rutile-type zirconium dioxide, (0 0 1) surface, 6.5 Å film by DFT-PBEsol => ionization energy 6.5 eV
GeS, sheet by DFT (LDA) => largest normal-mode wavenumber at the simulation cell's Brillouin-zone center 333.9 cm⁻¹
rhombohedral Hf₂Zr₂C₃N in R-3m, No. 166, neutral missing N atom (VN), 32-atom cell, from the pure elements by DFT-r2SCAN => E_f 4.0 eV
WC-type molybdenum phosphide, (11-20) surface, 4.9 Å film by PET-OMAD-S (machine-learned potential) => surface formation energy 2.5 J/m^2
rhombohedral Mg₂InGa₃O₈ in R-3m, No. 166, neutral missing Mg atom (VMg), 28-atom cell, from the pure elements by SevenNet-0 (machine-learned potential) => E_f 8.3 eV
monoclinic HfTiS₄ in P2/m, No. 10 by r²SCAN+D3(BJ) => ΔH_f -1.7 eV/atom
orthorhombic AgCuAs₂S₂ in Pmn2₁, No. 31 by SevenNet-l3i5 (machine-learned potential) => G_H 16.33 GPa, E_VRH 44.44 GPa
rhombohedral antimony arsenide (SbAs) in R3m, No. 160 by SCAN (remark: doubtful: the cell and its end members may not have kept one structure) => ΔE_mix vs. R-3m Sb and R-3m As 6.532 meV atom⁻¹
trigonal InGaAs₂ in P3m1, No. 156 by HSE06+D4 => computed energy gap 0.5 eV [lab value: Ga0.5In0.5As (alloy, F-43m): band gap 0.75 eV]
Al4HfTiO10 in Amm2 by DFT-PBEsol => computed largest eigenvalue gap in the neighborhood of the Fermi level 3.136 eV, computed HOMO-LUMO energy gap ΔE_HL 3.136 eV
tetragonal YSc₂InN₄ in I-4m2, No. 119, (1 0 0) surface, 9.3 Å film by DFT-PBEsol => ionization energy 3.8 eV
monoclinic KLaAl₈ in C2/m, No. 12, (0 1 0) surface, 4.4 Å film by DFT-PBE (remark: doubtful) => density of states within about 0.2 eV of the Fermi energy 0.688 states/eV per atom
tetragonal CoNiSi₄ in P4/mmm, No. 123, (1 0 1) surface, 12.3 Å film by WC (remark: doubtful: it includes the strain energy of another functional's geometry) => surface formation energy 1.5 J/m^2
HfTiS2Se2 in P3m1, P substituting for S (next to 3 Hf), 1 in 8 by PET-MAD-S 1.6 (machine-learned potential) (remark: doubtful: it includes the strain energy of another functional's geometry) => substitutional energy 2.5 eV
gallium bismuthide (GaBi), slab cut parallel to the (110) plane, about 9 Å thick by DFT-PBE => conduction band minimum below the vacuum level 3.7 eV
trigonal Si₂CGe in P3m1, No. 156, neutral missing C atom (VC) (site 1 of 2), 32-atom cell, from the pure elements by MS2 (remark: doubtful: it includes the strain energy of another functional's geometry) => E_f 1.3 eV